First-principles data

| Compound | Space group | System | lab value | Functional | Result |
|---|---|---|---|---|---|
| Fe2Co3Al | P-3m1 | - | - | r²SCAN | mass per unit volume 7.67 g/cc; energy above the convex hull of competing phases -4 meV atom⁻¹; cohesive energy per atom 4.86 eV/atom; electronic DOS g(EF) 0.18 per eV per atom |
| KSc2Ta2N5 | R-3m | - | - | r2SCAN+rVV10 | mass per unit volume 7.80 g/cc; energy above the convex hull of competing phases 84 meV atom⁻¹; cohesive energy per atom 6.58 eV/atom; electronic DOS g(EF) 0.30 per eV per atom |
| arsenopyrite-type RuSbS | - | - | density = 7.76 g/cm³ (arsenopyrite type, 298 K, X-ray density) | r²SCAN | mass per unit volume 7.63 g/cc; energy above the convex hull of competing phases -40 meV atom⁻¹; cohesive energy per atom 4.47 eV/atom |
| LiSc2Te4 | Fd-3m | - | - | r2SCAN+rVV10 | mass per unit volume 4.80 g/cc; energy above the convex hull of competing phases 92 meV atom⁻¹; cohesive energy per atom 4.07 eV/atom; electronic DOS g(EF) 0.40 per eV per atom |
| Ba2LaFe3O8 | P4/mmm | - | - | r2SCAN+U | mass per unit volume 6.21 g/cc; energy above the convex hull of competing phases 3 meV atom⁻¹ |
| KSc4Zr3N8 | R-3m | - | - | r²SCAN | mass per unit volume 5.02 g/cc; energy above the convex hull of competing phases 15 meV atom⁻¹; cohesive energy per atom 6.44 eV/atom; electronic DOS g(EF) 0.07 per eV per atom |
| LuSbSe3 | C2/c | - | - | r2SCAN+rVV10 | mass per unit volume 6.10 g/cc; energy above the convex hull of competing phases 20 meV atom⁻¹; cohesive energy per atom 4.27 eV/atom |
| CdIn30TcSe40S8 | P1 | - | - | r2SCAN+rVV10 | mass per unit volume 5.87 g/cc |
| Hf3Ni2Si3 | Cmcm | - | density = 9.97 g/cm³ (orthorhombic, X-ray density, X-ray diffraction) | r²SCAN | mass per unit volume 10.18 g/cc; energy above the convex hull of competing phases 0 meV atom⁻¹; cohesive energy per atom 6.23 eV/atom; electronic DOS g(EF) 0.40 per eV per atom |
| NbMo4B5 | I41/a | - | - | r²SCAN | mass per unit volume 8.40 g/cc; energy above the convex hull of competing phases -2 meV atom⁻¹; cohesive energy per atom 6.59 eV/atom; electronic DOS g(EF) 0.34 per eV per atom |
| Ca3Ru4Ge4 | I-43m | - | - | r²SCAN | mass per unit volume 6.27 g/cc; energy above the convex hull of competing phases 24 meV atom⁻¹; cohesive energy per atom 4.83 eV/atom; electronic DOS g(EF) 0.35 per eV per atom |
| ScW2Mo | P4/nmm | - | - | r²SCAN | mass per unit volume 11.83 g/cc; energy above the convex hull of competing phases 32 meV atom⁻¹; cohesive energy per atom 6.37 eV/atom; electronic DOS g(EF) 0.64 per eV per atom |
| epsilon1-Cu3Ge | - | - | - | r²SCAN | mass per unit volume 8.84 g/cc; energy above the convex hull of competing phases 15 meV atom⁻¹; cohesive energy per atom 3.88 eV/atom; electronic DOS g(EF) 0.26 per eV per atom |
| MnFe3As4 | Pm | - | - | r²SCAN | mass per unit volume 7.37 g/cc; energy above the convex hull of competing phases 38 meV atom⁻¹; cohesive energy per atom 3.74 eV/atom; electronic DOS g(EF) 0.29 per eV per atom |
| CoRhGeO5 | P21/c | spin-unpolarized | - | r²SCAN | mass per unit volume 6.92 g/cc; cohesive energy per atom 4.80 eV/atom |
| Cd4ZnO5 | I4/m | - | - | r2SCAN+rVV10 | mass per unit volume 8.07 g/cc; energy above the convex hull of competing phases 46 meV atom⁻¹; cohesive energy per atom 3.46 eV/atom |